compound & space group & system & theory & remark & result \\
\hline
RuAl (ruthenium aluminide) & Pm-3m, #221 & disorder due to antisite defects, long-range order parameter 0.91, where 1 is ordered and 0 random, begun with parallel moments & GGA-PBEsol & - & crystallographic density D$_{x}$ 7.99 g/cm3; ΔV/V$_{0}$ vs. the defect-free crystal with equal site count (uncertainty ≥ 0.5 percentage points) 0.8 % \\
solid Mn(C5H5)(C3H2F2)(CO)2 (C3H2F2 has SMILES C=C=C(F)F) & - & molecular crystal, space group P-1, 2 formula units per primitive cell & rev-vdW-DF2 & - & mass per unit volume 1.785 g/cm3; lowest non-acoustic phonon frequency at the Gamma point 34 cm⁻¹ \\
solid Mo(C6H8N)3 (C6H8N has SMILES Cc1ccc(C)[n-]1) & - & molecular crystal, space group P21/c, 8 formula units per primitive cell & rev-vdW-DF2 & - & mass per unit volume 1.499 g/cm3; lattice constant along the unique axis 12.882 angstrom \\
non-crystalline Mo$_{45}$Si$_{30}$N$_{25}$ & - & melt-quenched & GGA-PBEsol & a learned potential made the glass & density d 7.07 g/cm3 \\
non-crystalline Ti$_{60}$C$_{15}$N$_{25}$ & - & melt-quenched & GGA-PBEsol & some light atoms bonded to each other; not fully relaxed; a learned potential made the glass & density d 4.83 g/cm3 \\
CuAl2 & I4/mcm & randomly placed W atoms on Al sites, 6.2 per 100 lattice sites, or 9% of the Al sites & GGA-PBEsol & - & crystallographic density D$_{x}$ 5.68 g/cm3; ΔV/V$_{0}$ vs. the defect-free crystal with equal site count (uncertainty ≥ 0.5 percentage points) -1.4 % \\
Hf$_{0.5}$Zr$_{0.5}$O$_{2}$ in the monoclinic P21/c phase with cation-site fractions of 12.5% Gd and 6.25% Si and a compensating O-site vacancy fraction of 3.12% & - & stress-free, one quasi-random Hf13Zr13Gd4Si2O62 cell & r²SCAN+rVV10 & - & volumetric mass density 7.602 g/cm3; effective frequency of the polar lattice vibrations 340 cm⁻¹ \\
IrAl & Pm-3m, #221 & randomly distributed F_Ir substitutional defects, 11.8 per 100 lattice sites, or 24% of the Ir sites & GGA-PBEsol & the lattice partly rebuilt itself on relaxing; not fully relaxed & crystallographic density D$_{x}$ 11.0 g/cm3; ΔV/V$_{0}$ vs. the defect-free crystal with equal site count (uncertainty ≥ 0.5 percentage points) 0.7 % \\
solid Ga(C5H15N2Si)3 (C5H15N2Si has SMILES CN(C)[N-][Si](C)(C)C) & - & molecular crystal, space group P-1, 4 formula units per primitive cell, hypothetical packing copied from the In analogue & rev-vdW-DF2 & - & mass per unit volume 1.194 g/cm3 \\
tetragonal P42/nmc Hf$_{0.5}$Zr$_{0.5}$O$_{2}$ with Al substituting 3.12% of the cation sites and H substituting 1.56% of the anion sites & - & stress-free, one quasi-random Zr16Hf15AlO63H cell & r²SCAN+rVV10 & - & volumetric mass density 8.109 g/cm3 \\
amorphous Ti24W36N40 & - & melt-quenched & GGA-PBEsol & its elements have begun to separate, so it may depend on the cell's size; a learned potential made the glass & density d 11.4 g/cm3 \\
non-crystalline Ti$_{30}$Al$_{45}$C$_{25}$ & - & melt-quenched & GGA-PBEsol & some light atoms bonded to each other; a learned potential made the glass & density d 3.62 g/cm3 \\
solid Sr(C17H29)2(thf) (C17H29 has SMILES CC(C)(C)c1cc(C(C)(C)C)[c-](C(C)(C)C)c1) & - & molecular crystal, space group P21/c, 4 formula units per primitive cell, hypothetical packing copied from the Ba analogue & rev-vdW-DF2 & - & mass per unit volume 1.143 g/cm3; lattice constant along the unique axis 23.065 angstrom \\
polar o-Hf$_{0.5}$Zr$_{0.5}$O$_{2}$ co-doped on the cation sublattice with Sc (12.5%) and W (6.25%) & - & stress-free, one quasi-random Hf13Zr13Sc4W2O64 cell & r²SCAN+rVV10 & - & volumetric mass density 7.918 g/cm3; effective frequency of the polar lattice vibrations 304 cm⁻¹ \\
WC & P-6m2 & randomly placed Ru atoms on W sites, 2.9 per 100 lattice sites, or 6% of the W sites & GGA-PBEsol & - & crystallographic density D$_{x}$ 15.5 g/cm3; ΔV/V$_{0}$ vs. the defect-free crystal with equal site count (uncertainty ≥ 0.5 percentage points) -0.5 % \\
Ca and Ge co-doped wurtzite GaN (12.5% and 12.5% of cation sites, respectively) & - & stress-free, one quasi-random Ga36Ca6Ge6N48 cell & r²SCAN+rVV10 & - & volumetric mass density 5.581 g/cm3; effective polar phonon frequency (⊥ c) 514 cm⁻¹; effective polar phonon frequency along c 498 cm⁻¹ \\
Sr/Nb co-doped tetragonal HfO$_{2}$ (P42/nmc) with 3.12% Sr and 6.25% Nb on the cation sites & - & stress-free, one quasi-random Hf29Nb2SrO64 cell & r²SCAN+rVV10 & the tetragonal cell is distorted, and is tetragonal only on average & volumetric mass density 10.094 g/cm3; effective frequency of the polar lattice vibrations 259 cm⁻¹ \\
solid Cr(tmeda)(BH4)2 & - & molecular crystal, space group C2/c, 2 formula units per primitive cell & rev-vdW-DF2 & - & mass per unit volume 1.159 g/cm3; lattice constant along the unique axis 15.699 angstrom; lowest non-acoustic phonon frequency at the Gamma point 36 cm⁻¹ \\
monoclinic (P21/c) HfO2 with Ce on 12.5% of the cation sites & - & clamped to the polar phase's (001) plane at -2% biaxial strain, in its own lowest orientation, one quasi-random Hf28Ce4O64 cell & r²SCAN+rVV10 & the monoclinic phase is strongly distorted & volumetric mass density 9.888 g/cm3; effective frequency of the polar lattice vibrations 324 cm⁻¹ \\
Y-substituted m-phase ZrO$_{2}$ (P21/c) with an Y cation fraction of 12.5% and a compensating O-vacancy fraction of 3.12% & - & clamped to the polar phase's (001) plane at 0% biaxial strain, in its own lowest orientation, one quasi-random Zr28Y4O62 cell & r²SCAN+rVV10 & - & volumetric mass density 5.706 g/cm3; effective frequency of the polar lattice vibrations 340 cm⁻¹ \\
solid Ta(C5H15N2Si)(NtBu)(NMe2)2 (C5H15N2Si has SMILES CN(C)[N-][Si](C)(C)C) & - & molecular crystal, space group P21/c, 8 formula units per primitive cell & rev-vdW-DF2 & - & mass per unit volume 1.530 g/cm3; lattice constant along the unique axis 33.381 angstrom \\
solid Al2(C6H14NO)2(tBu)4 (C6H14NO has SMILES CC(C)(C)NCC[O-]) & - & molecular crystal, space group P21/c, 2 formula units per primitive cell, hypothetical packing copied from the Ga analogue & rev-vdW-DF2 & - & mass per unit volume 1.032 g/cm3; lattice constant along the unique axis 17.041 angstrom \\
W (tungsten) & Im-3m, #229 & randomly distributed S_W substitutional defects, 6.0 per 100 lattice sites & GGA-PBEsol & not fully relaxed & crystallographic density D$_{x}$ 18.8 g/cm3; ΔV/V$_{0}$ vs. the defect-free crystal with equal site count (uncertainty ≥ 0.5 percentage points) -0.6 % \\
non-crystalline Ti$_{45}$Al$_{30}$O$_{25}$ & - & melt-quenched & GGA-PBEsol & a learned potential made the glass & density d 4.01 g/cm3 \\
tetragonal (P42/nmc) Hf0.5Zr0.5O2 with Al on 6.25% of the cation sites and Cl on 3.12% of the anion sites & - & stress-free, one quasi-random Hf15Zr15Al2O62Cl2 cell & r²SCAN+rVV10 & the tetragonal cell is distorted, and is tetragonal only on average & volumetric mass density 7.891 g/cm3 \\
non-crystalline Ir$_{54}$Ta$_{36}$N$_{10}$ & - & melt-quenched & GGA-PBEsol & a learned potential made the glass & density d 18.7 g/cm3 \\
Ir & Fm-3m & randomly placed Ti atoms on Ir sites, 12.0 per 100 lattice sites & GGA-PBEsol & - & crystallographic density D$_{x}$ 20.5 g/cm3; ΔV/V$_{0}$ vs. the defect-free crystal with equal site count (uncertainty ≥ 0.5 percentage points) 0.4 % \\
solid Cr(C10H9)2 (C10H9 has SMILES Cc1cc2cccc[c-]2c1) & - & molecular crystal, space group P21/c, 2 formula units per primitive cell & rev-vdW-DF2 & - & mass per unit volume 1.346 g/cm3; lattice constant along the unique axis 7.695 angstrom; lowest non-acoustic phonon frequency at the Gamma point 35 cm⁻¹ \\
solid Ti(C12H14NO)2(NMe2)2 (C12H14NO has SMILES CC([O-])=CC(C)=Nc1ccc(C)cc1) & - & molecular crystal, space group P21/c, 4 formula units per primitive cell, hypothetical packing copied from the Hf analogue & rev-vdW-DF2 & - & mass per unit volume 1.261 g/cm3; lattice constant along the unique axis 9.065 angstrom \\
tetragonal (P42/nmc) Hf0.5Zr0.5O2 with Mg on 6.25% of the cation sites and compensating vacancies on 3.12% of the O sites & - & clamped to the polar phase's (111) plane at -2% biaxial strain, in its own lowest orientation, one quasi-random Hf15Zr15Mg2O62 cell & r²SCAN+rVV10 & the tetragonal cell is distorted, and is tetragonal only on average & volumetric mass density 7.967 g/cm3; effective frequency of the polar lattice vibrations 231 cm⁻¹ \\
amorphous LaSi2 & - & melt-quenched & GGA-PBEsol & a learned potential made the glass & density d 4.81 g/cm3; volume change from the I41/amd crystal with as many atoms (uncertain by 0.5 points or more) 6.8 % \\
Ru (ruthenium) & P6$_{3}$/mmc, #194 & randomly distributed Ti_Ru substitutional defects, 12.0 per 100 lattice sites & GGA-PBEsol & - & crystallographic density D$_{x}$ 11.7 g/cm3; ΔV/V$_{0}$ vs. the defect-free crystal with equal site count (uncertainty ≥ 0.5 percentage points) 1.9 % \\